PBEsol predicts that tungsten (space group No. 229) has a bulk modulus of 324 GPa. When it is measured, the bulk modulus is 323.2 GPa (bcc). PBEsol predicts that Bi2Li5Na (space group No. 156) has a bulk modulus of 25 GPa. PET-OMat-S (machine-learned potential) gives CoPt3Si4 (space group No. 6) a bulk modulus of 181 GPa. CHGNet 0.3.0 (machine-learned potential) gives aluminum phosphide (space group No. 186) (same cell size and shape as AlAs) a bulk modulus of 19 GPa. Measurements on unstrained AlP (F-43m) find a bulk modulus of 95 GPa.